Formula & Space group & System & Functional & Remark & Result \\
\hline
Zn2TaN3 & Cmc21 & start: r²SCAN & G0W0@r2SCAN & - & min. Eg^dir (G0W0, r2SCAN start) 3.87 eV; lowest direct bandgap relative to the fundamental bandgap (one-shot GW from r2SCAN) 0.23 eV \\
Zn3Al2Te6 & C2 & (20-1) slab & r2SCAN+rVV10 & - & ionization potential (IP) 5.38 eV \\
Bi12GaO20 & I23 & - & DFT-r2SCAN & - & cell volume per atom 15.7 Å^3/atom \\
Gd2AsO5 & P-1 & - & DFT-r2SCAN & - & cell volume per atom 14.9 Å^3/atom \\
Y4Ni3Al16 & P4/mmm & - & DFT-r2SCAN & - & magnetic moment per atom 0.00 μ_B/atom \\
MgCd2O3 & Cmc21 & - & DFT-r2SCAN & - & formation energy from the elements -1.75 eV per atom \\
TbCo4B & P6/mmm & - & DFT-r2SCAN & - & D_calc 9.13 g cm⁻³; E_compound − E_competing phases 53 meV atom⁻¹; density of states at the Fermi energy 0.55 per eV per atom \\
AlB2-type TaB2 & - & - & DFT-r2SCAN & - & bandwidth of hyperbolic dispersion 0.00 eV; CIELAB chroma C*ab 1; CIE 1976 lightness (L*) 86; color coordinate a* 1; b* 0.0; principal plasma energy ratio ħω_p,mid/ħω_p,max 0.96 \\
Zn2PN3 & Cmc2_1 & - & HSEsol & - & theoretical minimum direct band gap 5.08 eV; D_calc 5.51 g cm⁻³; E_compound − E_competing phases -211 meV atom⁻¹ \\
CsTlHg2S4 & I222 & - & DFT-HSE06 & - & magnetic moment per atom 0.00 μ_B/atom \\
Sc3InS6 & C2/c & - & DFT-HSE06 & - & theoretical bandgap energy 2.21 eV \\
BiZrRuO6 & P312 & temperature: 300 & Boltzmann equation in PBEsol & - & average fractional linewidth Γ/ω at T = 300 K from the phonon BTE with PBEsol force constants 2.35 %; ratio of off-diagonal to total phonon thermal conductivity at 300 K in a PBEsol BTE calculation 9.39 % \\
Ba2AuBi & Fm-3m & - & DFT-HSE06 & - & theoretical bandgap energy 0.75 eV \\
CuVO3 & P-1 & - & r2SCAN+U & - & magnetic moment per atom 0.00 μ_B/atom \\
Ho6RuO12 & R-3 & - & DFT-r2SCAN & - & D_calc 8.51 g cm⁻³; E_compound − E_competing phases 14 meV atom⁻¹ \\
G-Ce2Si2O7 & - & - & DFT-r2SCAN & the magnetic order is undecided & max. atomic moment 0.95 Bohr magnetons; saturation magnetic polarisation Js 0.15 T; ferromagnetic stabilization energy relative to the lowest competing magnetic order 0.0 meV per magnetic atom \\
Sc6Ni2Sn & Immm & - & DFT-r2SCAN & - & rigidity modulus 39 GPa; tensile modulus 100 GPa \\
MoSb14O24 & P1 & - & DFT-HSE06 & - & magnetic moment per atom 0.00 μ_B/atom \\
BaMg2S3 & Immm & (011) slab & DFT-r2SCAN & - & surface formation energy 0.56 J/m² \\
DyTiSi & P4/nmm & - & DFT-r2SCAN & - & cell volume per atom 20.5 Å^3/atom \\
Rb2Cd3SnP4 & Cm & (11-1) slab & DFT-r2SCAN & - & surface formation energy 0.43 J/m² \\
wolframite InTaO4 & P2/c & - & r2SCAN+rVV10 & - & rigidity modulus 77 GPa; tensile modulus 203 GPa \\
Mg3WO6 & R-3 & - & DFT-HSE06 & - & theoretical minimum direct band gap 4.99 eV; D_calc 5.38 g cm⁻³; E_compound − E_competing phases 25 meV atom⁻¹ \\
CaLaZn10 & Pmmm & - & phonons alone in r2SCAN, at 300 K & - & electronic mean free path ℓ at T = 300 K from r²SCAN, with any spin–orbit coupling correction included 8.0 nm; intrinsic (phonon-limited) resistivity ρ at 300 K 21.74 micro-ohm cm \\